Calculated properties

Crystal & Symmetry & Case & Theory & Remark & Result \\
\hline
baddeleyite-type HfO$_2$ & - & H$_{\mathrm{i}}$-C$_{\mathrm{O}}$ pair, charge +3, at a 3-fold site of O, C1 symmetry, local vibrational mode: the 5th highest of 5, an asymmetric O-C-O stretch & DFT-r2SCAN & - & share of the mode's kinetic energy (on the defect's C) 0.63; share of the mode's kinetic energy (on an O 1.45 Å from the defect's C) 0.21; share of the mode's kinetic energy (on an O 1.43 Å from the defect's C) 0.11 \\
reaction chain-C6* → CCCC* + C2* on Si-terminated tetragonal MoSi2(112) & - & chain-C6: a chain of bare carbon atoms & harmonic transition-state theory on r²SCAN+rVV10//rev-vdW-DF2 & the same calculation in rev-vdW-DF2 missed its lab check on barriers & log10 of the forward rate constant in s⁻¹ (200 °C) -11.8; log10 of the forward rate constant in s⁻¹ (300 °C) -7.2; log10 of the forward rate constant in s⁻¹ (400 °C) -4.0; log10 of the backward rate constant in s⁻¹ (300 °C, per site at unit coverages) 3.3 \\
amorphous InGaZnO4 & - & O atom (bonded to 2 In and 1 Ga; 2.18 Å from the defect) at interstitial H (charge -1; as a hydroxyl; nearest metals In at 2.5 Å, Ga at 2.6 Å, Ga at 2.7 Å, In at 2.8 Å and Ga at 2.9 Å) & HSE06 on r²SCAN geometries & such values missed their lab check; a learned potential made the glass; metals trap two of the electrons, and in HSE06 such forms are almost never as stable as charge +1 & quadrupole coupling C_Q of ¹⁷O 5.58 MHz \\
α-cristobalite SiO$_2$(101) surface with 4.9 single silanol groups per nm² & - & band of the symmetric Si-O stretch of O bonded to C and Si (mixed with the skeletal bend at Si bonded to C and three O; the higher in wavenumber of 2 such; one mode per cell) at the reacting site after the step O-H* + SiPh(OMe)3 → O-SiPh(OMe)2* + MeOH, simulation cell of 1.6 nm² & r²SCAN+rVV10 & the product may have lower forms & mean length of the stretching bonds 1.638 Å; Cartesian force constant between the bond's two atoms (along the bond) 23.8 eV/Å²; share of the named motion in the band 30 % \\
hydroxylated α-Al2O3(0001), with 15.3 bridging OH per nm² & - & reaction O-AlMe2* + O3 → O-AlMe(OOOMe)* (oxidant's insertion; following O-H* + AlMe3 → O-AlMe2* + CH4; the grafted Al is bonded to one O and one OH of the surface), 1.37 nm² cell & transition-state theory on RPBE//r²SCAN+rVV10 & not checked against measurements; a barrierless path may exist; a lower path may exist; a spin crossing wasn't calculated; its electronic state is in doubt; one determinant describes ozone poorly; the surface has already gained unpaired spins & log10 of the rate constant of crossing the barrier in s⁻¹ (from the adsorbed state, 100 °C) 8.6; log10 of the rate constant of crossing the barrier in s⁻¹ (from the adsorbed state, 200 °C) 9.3; log10 of the rate constant of crossing the barrier in s⁻¹ (from the adsorbed state, 300 °C) 9.8; log10 of the rate constant of crossing the barrier in s⁻¹ (from the adsorbed state, 400 °C) 10.1 \\
Ru(CH$_2$CHCHCH$_2$)(CO)$_3$* + O* → Ru(CO)$_3$* + CH$_2$CHCHCH$_2$O* on Ru(0001) & - & - & rev-vdW-DF2 & this method puts whole depositions too far uphill & reaction energy (each species adsorbed separately) 0.88 eV \\
decomposition of adsorbed Al(CH$_3$CH(CH$_3$)O)(CH$_3$)$_2$ to adsorbed Al(CH$_3$)$_2$ and CH$_3$CH(CH$_3$)O fragments on the Al-terminated (110) surface of γ-TiAl & - & - & r²SCAN+rVV10//rev-vdW-DF2 & the same calculation in rev-vdW-DF2 missed its lab check; the slab's lower magnetic state isn't used & activation barrier from the adsorbed reactant 0.93 eV; energy of the transition state relative to the gas-phase reactant -1.23 eV \\
Ga and Gd co-doped wurtzite AlN (8.33% and 8.33% of cation sites, respectively) & - & σ = 0, single SQS configuration, Al$_{40}$Ga$_4$Gd$_4$N$_{48}$ & DFT-PBEsol & the same calculation in r2SCAN+rVV10 missed its lab check & electromechanical coupling kt² 7.4 % \\
gas-phase ion-pair formation e⁻ + WF5(OiPr) → WF4(OiPr)⁺ + F⁻ + e⁻ & - & - & B2GP-PLYP-D3(BJ)//ωB97X-D3(BJ) & not checked against measurements & thermochemical threshold energy at 0 K 9.11 eV \\
bare Mo(110) & - & surface Mo atom (bonded to 10 Mo, and to N and Hf of the adsorbate; 0.1 Å above the adsorbate-free surface's top heavy atom) beside intact adsorbed Hf(NMe2)4, coverage 0.89 per nm² & r²SCAN+rVV10 & - & shortest bond length Mo-Mo 2.72 Å; longest bond length Mo-Mo 3.18 Å; bond length Mo-N (to the adsorbate) 2.30 Å; bond length Mo-Hf (to the adsorbate) 2.95 Å \\
NiSi & Pnma & freestanding (001) thin film (t = 0.84 nm), 12 atomic layers thick, terminated on each side by Si 0.59 Å above the next Ni plane before relaxation, ordered top-side H adsorption at 5.9×10¹⁴ atoms/cm², [010] transport at 300 K, resolved by projection onto atom-centered spheres & DFT-r2SCAN & - & share of the ballistic conductance (layer 12 from the top, Si) 5.3 % \\
gaseous SiBr(OMe) & - & name: bromo(methoxo)silicon & r²SCAN-D4//ωB97X-D3(BJ) & not checked against measurements & vertical ionization energy 9.28 eV; adiabatic ionization energy 8.71 eV; vertical electron affinity 0.37 eV; adiabatic electron affinity 0.75 eV; anion vertical detachment energy 1.20 eV \\
Al$_3$Sc & Pm$\bar{3}$m & Si diffusion by exchange with a vacancy, substitutional on the Al site, paired with V_Al & DFT-r2SCAN & this method missed its lab check & activation energy of diffusion at a fixed vacancy concentration 0.98 eV \\
Mo-site Sb in free-standing 2H-MoS$_2$ single layer & - & - & DFT-HSE06 & the spin is unsure; such sites, shapes and spins missed their lab check & net spin moment (charge +1) 2 μB \\
gas-phase protolysis Rh(MeCp)(chd) + HCl → Rh(chd)Cl + MeCpH & - & MeCpH: 1-methylcyclopentadiene, chd: 1,3-cyclohexadiene & ωB97M-V//ωB97X-D3(BJ) & - & Eckart tunneling factor at the highest transition state (100 °C) 1; Eckart tunneling factor at the highest transition state (200 °C) 1; Eckart tunneling factor at the highest transition state (300 °C) 1; Eckart tunneling factor at the highest transition state (400 °C) 1 \\
Al adatom on the (331) surface of fcc Al & - & ideal, unreconstructed surface & DFT-r2SCAN & not checked against measurements & Vineyard attempt frequency (across [-110]) 6.3 THz; magnitude of the saddle's imaginary frequency (across [-110]) 1.5 THz \\
InAs (F-43m) with Cd replacing 3.7% of the In atoms (6.6×10²⁰ cm⁻³) & - & neutral dopants in a periodic supercell, lattice constants fixed at the undoped r2SCAN+rVV10 values, without SOC & TASK on r²SCAN geometries & not checked against measurements & Fermi level below the valence band edge 0.205 eV; Fermi level below the conduction band edge 0.846 eV \\
ordered Hf$_{0.5}$Zr$_{0.5}$O$_2$ & Pc & point defect Cu$_{\mathrm{Hf}}$, spin-polarized, total moment 3 μB at charge state +2 and 4 μB at charge state +1, not the lowest-energy structure but a metastable one at charge state +1 & DFT-r2SCAN & the same atoms are lower as another defect; one charge is never the lowest (negative U); a lower electronic state was found; one charge would lose its carrier to a band; one vibration describes it poorly; such values missed their lab check & effective phonon energy (charge +2, along the +2/+1 configuration coordinate) 26 meV; Huang Rhys factor (charge +1, from the geometry of charge +2) 47; effective phonon energy (charge +1, along the +2/+1 configuration coordinate) 33 meV; emission width at 0 K (electron capture at charge +2) 0.40 eV \\
CH$_2$C(N)CO/Cu(111) & - & - & r²SCAN+rVV10//rev-vdW-DF2 & the same calculation in rev-vdW-DF2 missed its lab check & formation energy (against CH4(g), NH3(g), H2O(g) and H2(g)) 6.64 eV \\
clean Si(001)-2×1 & - & reaction GeH4(g) → GeH3* + H* (dissociative adsorption) at facing atoms of two dimer rows (bare Si and bare Si), 2.36 nm² cell & RPBE//r²SCAN+rVV10 & not checked against measurements & adsorption energy before reaction (negative if bound) 0.12 eV \\
NH$_3$ on hydroxylated rutile SnO$_2$(110) (4.7 terminal OH, 4.7 bridging OH per nm²) & - & associative (non-dissociative) adsorption at 0.78 nm⁻² & rev-vdW-DF2//r²SCAN+rVV10 & not checked against measurements; depends on the slab's thickness; at best metastable, as a reacted form is lower in r2SCAN+rVV10 & adsorption energy (negative if bound) -0.58 eV \\
ferroelectric orthorhombic phase of ZrO$_2$ with 6.25% Ge on cation sites, the dopants filling neighbouring cation layers perpendicular to [010] one after another & - & Zr$_{30}$Ge$_2$O$_{64}$ cell at its equilibrium lattice parameters & r²SCAN+rVV10 & linear only in small fields; functionals disagree widely & mean static permittivity (at fixed strain) 28.4; static permittivity along the long axis a (at fixed strain) 20.8; static permittivity along b (at fixed strain) 28.3; static permittivity along the polar axis c (at fixed strain) 36.1 \\
a bilayer of MoSSe (S-Mo-Se from the bottom) on WSe2 in AbA CbC stacking & - & sites lettered from the bottom, anions in capitals, strained to a common lattice & rev-vdW-DF2 & not checked against measurements & calculated band gap 0.68 eV \\
CuAl & C2/m & substitutional H (H_Al) in the off-centre configuration, Al 2d site, unit cell with β = 125° & DFT-r2SCAN & not checked against measurements & formation energy relative to that of H's most stable site (extreme Cu-rich limit, where a native defect costs no energy) 0.29 eV; formation energy relative to that of H's most stable site (extreme Al-rich limit, where a native defect costs no energy) 0.94 eV; formation energy relative to that of H's most stable site (chemical potentials midway between their two extremes) 0.51 eV \\
TiSi$_2$ & Fddd & freestanding (010) thin film (t = 0.41 nm), a shortest and c longest, 6-atomic-layer slab, Si termination on both sides, each cut 0.72 Å above the next Ti plane, 300 K, current ∥ [100], atomic-sphere projection & DFT-r2SCAN & partly reconstructed from the ideal cut; very sensitive to the Fermi level & share of the ballistic conductance (layer 1 from the top, Si) 4.4 %; share of the ballistic conductance (layer 2 from the top, Ti) 35.6 %; share of the ballistic conductance (layer 3 from the top, Si) 2.4 %; share of the ballistic conductance (layer 4 from the top, Si) 3.1 %; share of the ballistic conductance (layer 5 from the top, Ti) 52.2 %; share of the ballistic conductance (layer 6 from the top, Si) 2.3 % \\
antipolar orthorhombic (Pbca) ZrO2 with Ce on 6.25% of the cation sites & - & clamped to the polar phase's (001) plane at -1% biaxial strain, in its own lowest orientation, one quasi-random Zr30Ce2O64 cell & DFT-r2SCAN & not checked against measurements & energy relative to the polar Pca21 film -11.4 meV per formula unit \\
two-atom system of uncharged Zr and Ag in free space & - & lab energies for Ag on stationary Zr, classical scattering off the repulsive wall of the lowest electronic state found & scalar-relativistic r²SCAN & not checked against measurements & nuclear stopping cross section (at 218 eV) 519 eV Å²; nuclear stopping cross section (at 655 eV) 1010 eV Å²; nuclear stopping cross section (at 2182 eV) 1940 eV Å²; nuclear stopping cross section (at 6547 eV) 3110 eV Å² \\
process e⁻ + NiCl$_2$(OH$_2$) → NiCl$_2$⁻ + H$_2$O (DEA, gas phase) & - & - & ωB97M-V//ωB97X-D3(BJ) & not checked against measurements & thermochemical threshold energy at 0 K -2.19 eV \\
SiH$_2$(OH)-Si(SiH$_3$)(GeH$_3$)$_2$ + HF reaction in water (Si-Si cleavage, SiGe cluster model) & - & microsolvated by 3 extra waters, 1 mol/L etchant, associative route & ωB97M-V/SMD//B3LYP-D4 & this method missed its lab check; the change with temperature is unreliable & Gibbs energy barrier at 80 °C (largest rise from the reactants or any minimum reached first) 69.6 kJ/mol; log10 of the Eyring rate per bond in s⁻¹ (80 °C, 1 mol/L of etchant) 2.6 \\
rutile GeO$_2$ & P4$_2$/mnm & point defect P$_{\mathrm{Ge}}$, charge state +1 & DFT-PBEsol & - & distance from P to O (the 4 nearest O) 1.74 Å; stretching force constant between P and O (the 4 nearest O) 4.4 eV/Å²; distance from P to O (the 5th to 6th nearest O) 1.79 Å; stretching force constant between P and O (the 5th to 6th nearest O) -0.4 eV/Å² \\
interstitial H near the interface of SiO$_2$ on Si$_{0.75}$Ge$_{0.25}$(110) strained to Si & - & amorphous SiO$_2$ layer, 5.2 Å away from interface 2, bonded to 1 oxygen when the charge is +1 and to 1 silicon when it is -1 & TASK & one site in one model; one charge is only metastable; its depth differs with its charge; the same calculation in HSE06 missed its lab check & transition level above valence band of Si0.75Ge0.25 (+1/0) 1.27 eV \\
single Ru adatom on the Ta(110) surface whose outermost layer is one-quarter Ni & - & - & r²SCAN+rVV10 & this method missed its lab check on metal adatoms; the slab's magnetism may be an artefact; the added element's arrangement is assumed & adsorption energy from the free atom (negative if bound) -6.619 eV \\